Calculated properties

According to r2SCAN+rVV10, the etch step XeF2(g) → F (on 3 Ta) + XeF (on 3 Ta) (XeF2 breaking its Xe-F bond) on pristine Ta(110) surface (simulation cell with a 1.23 nm² cross-section parallel to the surface) has a zero-point correction to the reaction energy (from the separated reactants to the product) of 0.00 eV.
According to PBEsol on HSE06 geometries, interstitial N in 3C-SiC (space group F-43m) (3C polytype, charge 0, spin 1/2, about C2v symmetry, nucleus: Si with 1 N at 1.70 Å and 3 C at 1.85 to 1.90 Å, 2.52 Å from the atom with the most spin, mean of 2 alike) has a net spin on the atom (in its Voronoi cell) of 0.023 electrons.